At the DFT-LDA level, Ba2MgAg3Zn4 in P-4m2, #115 shows a DOS within ~0.4 eV of EF of 0.559 states/eV per atom.
At the HSE level, a (11-20)-oriented Ti4SnN2O surface in P-6m2, #187 (6.1 Å film) shows a DOS within ~0.2 eV of EF of 0.380 states/eV per atom.
At the MACE-MPA-0 (machine-learned potential) level, a (111)-oriented Sc2Rh6B surface in Fm-3m, #225 (18.3 Å film) shows a surface formation energy of 2.0 J/m².
At the r²SCAN level, a (010)-oriented Pd3Te2 surface in Ibam, #72 (5.5 Å film) shows a surface formation energy of 0.5 J/m².
At the GGA-PBEsol level, the point defect Bi_{P} (site 1 of 3) in tetragonal Zn3P2 (1 in 16) shows a theoretical electronic gap between occupied and empty levels of 0.000 eV.
According to GGA-PBEsol, ScNb2B6 in P6/mmm has a ΔHf of -0.9 eV per atom.
According to r²SCAN, a (010)-oriented K5H3F2 surface in C2/m, #12 (7.7 Å film) has a height difference between the highest and lowest nuclei in the film of 5.873 Å and a shortest nearest-neighbor distance of 2.546 Å.
According to PBEsol0, Sb substituting for S (next to 2 Be) in BeHgZnS3 in Imm2 (1 in 15) (remark: doubtful) has a theoretical largest energy gap near the Fermi level of 1.373 eV.
According to HSE, a (11-20)-oriented ZrAgAl surface in P-6m2, #187 (11.2 Å film) has a workfunction of 4.3 eV.
According to GGA-PBEsol, TiCo5Al4 in P4/mmm has a minimum optical phonon frequency ω_min at the Γ point (imaginary modes negative) of 102.7 cm-1.
At the r²SCAN level, a (110)-oriented NbRuCu surface in I4mm, #107 (11.4 Å film) shows a workfunction of 4.6 eV.
At the rev-vdW-DF2 level, a (110)-oriented Ta4Ru surface in I4/m, #87 (15.3 Å film) shows a DOS within ~0.2 eV of EF of 0.970 states/eV per atom.
According to r²SCAN, the point defect Te_{Bi} in half-Heusler ScNiBi in F-43m, #216 (1 in 8) has a unit-cell parameter a of 6.194 Å, an average nearest-neighbor distance at the 4-coordinate dopant site of 2.625 Å and an atomic volume change ΔΩ/Ω0 of -0.749 %.
At the r2SCAN-L level, the point defect Cd_{Cu} in Cu2Al3 in P-3m1, #164 (1 in 12) shows a substitution energy of 2.1 eV.
According to MS0, the point defect Ga_{Au} in YAuAl in Pnma, #62 (1 in 8) (remark: doubtful: it includes the strain energy of another functional's geometry) has a substitution energy of 1.0 eV.
At the HSE level, CdZn2Te3 in Imm2, #44 shows an atomic volume of 31 Å³/atom.